DFT results

hexagonal Y$_2$FeCo$_3$ (P6$_3$/mmc, #194) was studied in DFT-PBEsol, where its total magnetic moment per atom equals 0.74 μB/atom.
Within hybrid DFT (HSE06), monoclinic Co$_5$Pt$_2$ (C2/m, #12) is found to have a total magnetic moment per atom of 1.54 μB/atom.
monoclinic MoBr$_2$Cl$_2$ (C2/m, #12) was studied in HSE12s, where its total magnetic moment per atom equals 0.20 μB/atom.
Within r2SCAN+D3(BJ), monoclinic HgIrCl$_6$ (C2, #5) is found to have a total magnetic moment per atom of 0.12 μB/atom.
tetragonal Co$_2$Pt$_3$(110) surface (I4/mmm, #139) (7.6 Å film) was studied in HSE12s, where its total magnetic moment per atom equals 1.22 μB/atom.
A (001) slab of tetragonal vanadium(III) oxyfluoride (VOF) (P4$_1$2$_1$2, #92) (6.1 Å film) was studied in DFT (LDA), where its total magnetic moment per atom equals 0.67 μB/atom.
A thin film exposing the (001) face of NiGaO$_3$ (about 9 Å thick ({0001} on the underlying hexagonal axes), with Al for the outermost Ga) was studied in SCAN+rVV10, where its total magnetic moment per atom equals 0.20 μB/atom.
Within HISS, orthorhombic Ni$_5$Ge(010) surface (Cmmm, #65) (10.4 Å film) is found to have a total magnetic moment per atom of 0.61 μB/atom.
tetragonal ScCo$_4$Sb$_2$(100) surface (P4$_2$/mnm, #136) (3.6 Å film) was studied in DFT (r2SCAN), where its total magnetic moment per atom equals 1.12 μB/atom.
Within DFT (r2SCAN), rock salt neptunium monotelluride(110) surface (6.5 Å film) (remark: doubtful) is found to have a total magnetic moment per atom of 2.35 μB/atom.
Within DFT-PBEsol, a (100) slab of tetragonal europium dicarbide (EuC$_2$) (I4/mmm, #139) (9.5 Å film) is found to have a total magnetic moment per atom of 2.25 μB/atom.
Within DFT (LDA), Ni2Pd2Cu (Cmcm) is found to have a total magnetic moment per atom of 0.35 μB/atom.
tetragonal NpPd$_2$Si$_2$ (I4/mmm, #139) was studied in r2SCAN-L (remark: not the ground state), where its total magnetic moment per atom equals 0.76 μB/atom.
tetragonal CeRuAsO(101) surface (P4/nmm, #129) (10.8 Å film) was studied in DFT-PBEsol, where its total magnetic moment per atom equals 0.13 μB/atom.
Within SCAN, orthorhombic BaSrRu$_2$O$_6$ (Imm2, #44) is found to have a total magnetic moment per atom of 0.00 μB/atom.
tetragonal Co$_8$In(001) surface (I4/mmm, #139) (5.3 Å film) was studied in DFT-PBEsol, where its total magnetic moment per atom equals 1.50 μB/atom.
Within DFT (LDA), trigonal Co$_2$Ag (P-3m1, #164) is found to have a total magnetic moment per atom of 1.06 μB/atom.
Within DFT (r2SCAN), a thin film exposing the (001) face of Nb$_2$Co$_7$ (about 12 Å thick) (remark: doubtful) is found to have a total magnetic moment per atom of 1.07 μB/atom.
Within DFT (r2SCAN), monoclinic Ir$_8$Rh$_2$Co(001) surface (C2/m, #12) (11.6 Å film) is found to have a total magnetic moment per atom of 0.38 μB/atom.
Within DFT (LDA), MoO8TiV2 (Immm) is found to have a total magnetic moment per atom of 0.27 μB/atom.
A (10-11) film of CoPt4 (about 7 Å thick ({733} on the underlying cubic axes)) was studied in mBEEF, where its total magnetic moment per atom equals 0.57 μB/atom.
Within BEEF-vdW, a thin film exposing the (0001) face of RuIr$_2$Co$_2$ (about 10 Å thick (on the ordered crystal's own axes)) is found to have a total magnetic moment per atom of 0.74 μB/atom.
Within r2SCAN+rVV10, rhombohedral Ru$_2$Co$_5$(10-11) surface (R-3m, #166) (11.0 Å film) is found to have a total magnetic moment per atom of 1.38 μB/atom.
The (110) surface of MnFe3 (P4/mmm) (5.9 Å film) was studied in GAM, where its total magnetic moment per atom equals 2.92 μB/atom.
Within r2SCAN+rVV10, tetragonal Ti$_4$Fe$_5$Ga(101) surface (P4/mmm, #123) (11.4 Å film) (remark: doubtful: the run may have ended in a false, metastable or unconverged electronic or spin state) is found to have a total magnetic moment per atom of 0.38 μB/atom.
monoclinic Ni$_5$Co$_3$Cu$_3$ (Cm, #8) was studied in AM05, where its total magnetic moment per atom equals 0.69 μB/atom.
A (0001) film of Ba2NiF6 (about 9 Å thick (on the ordered crystal's own axes), with Pb for the outermost Ba) was studied in hybrid DFT (HSE06), where its total magnetic moment per atom equals 0.22 μB/atom.
Within DFT-PBEsol, monoclinic Fe$_2$Pd$_8$Ag(100) surface (C2/m, #12) (19.8 Å film) is found to have a total magnetic moment per atom of 0.81 μB/atom.
The (100) surface plane of SmPt2Ge2 (P4/nmm) (t_film = 4.3 Å) was studied in DFT-PBEsol, where its total magnetic moment per atom equals 1.15 μB/atom.
Within DFT-PBEsol, hexagonal MnPtAl (P6$_3$/mmc, #194) is found to have a total magnetic moment per atom of 1.10 μB/atom.
Within hybrid DFT (HSE06), tetragonal MgMnAu$_2$ (P4/mmm, #123) is found to have a total magnetic moment per atom of 1.13 μB/atom.
The (110) surface of Rh3NiGa2 (P4/mmm) (4.2 Å film) was studied in DFT (r2SCAN), where its total magnetic moment per atom equals 0.36 μB/atom.